When an O atom (in C6H15O3Si; bonded to C and Si, and to Zn of the surface) of reacted Si(OEt)4 (split into C6H15O3Si (on O and Zn) and C2H5O (on Zn)) on bare non-crystalline InGaZnO4 (surface coverage 0.86 nm⁻²) is calculated with HSE06 ΔSCF on r2SCAN+rVV10 geometries (remark: not checked against measurements; one small patch, and a learned potential made the glass; other products may be lower), the O 1s XPS chemical shift with respect to gaseous tetraethyl orthosilicate (O bonded to C and Si) is 1.05 eV.